Simulation summary

* Hf2WSiO8 (space group R3m): GGA-PBEsol (remark: doubtful: a missing or small moment may come from starting with too little spin, or none) density of electronic states g(E) within roughly 0.4 eV on either side of the Fermi level 0.370 states/eV per atom